At the PET-OMat-S (machine-learned potential) level, substitutional Y on the Ru site in ruthenium(IV) oxide [No. 205] (1 of 8 replaced) shows a substitution energy of -5.48 eV.
According to HSE12s, TiPt4S4Se6 [P3m1] has a density of states within about 0.4 eV of the Fermi level of 0.092 states/eV per atom.
According to LDA, the (100) surface of intermetallic Nb2Au [No. 129] (10.1 Å thin film) (remark: doubtful: it includes the strain energy of another functional's geometry) has a surface energy of 2.67 J/m².
According to HSE03, Te substituting for Se (next to 2 Ir and 1 Ni) in IrNiSe4 [C2/m] (1 in 24) has a density of states within about 0.4 eV of the Fermi level of 0.317 states/eV per atom.
At the revTPSS level, Nb2Co2SiGe [No. 115] (remark: doubtful) shows a hole mass (harmonic mean over directions) of 0.585 m_e.
At the r2SCAN level, the (10-10) surface of intermetallic Mg3Y3Zn2Al [No. 189] (13.1 Å thin film) shows a density of states within about 0.2 eV of the Fermi level of 0.798 states/eV per atom.
At the r2SCAN level, Al4Te3S [Pm-3m] shows a calculated band gap of 0.00 eV.
According to r2SCAN, a neutral Ir antisite on the Zn site in SrIrZnO5 (strontium iridium zinc oxide) [No. 15] (32-atom supercell, referenced to the pure elements) (remark: doubtful) has a formation energy of 2.74 eV.
According to r2SCAN, intermetallic Zr3Ir2PdAl3 [No. 189] has a formation energy of -0.98 eV per atom.
According to r2SCAN+D3(BJ), a neutral Pt antisite on the Ga site (site 1 of 3) in intermetallic Sr2Ir3PtGa4 [No. 115] (30-atom supercell, referenced to the pure elements) has a formation energy of 1.16 eV.
At the LDA level, the (100) surface of MnPdP (manganese palladium phosphide) [No. 129] (9.1 Å thin film) (remark: doubtful: it includes the strain energy of another functional's geometry) shows a surface energy of 2.23 J/m².
At the r2SCAN+rVV10 level, epsilon-titanium monoxide shows a density of states within about 0.4 eV of the Fermi level of 0.173 states/eV per atom.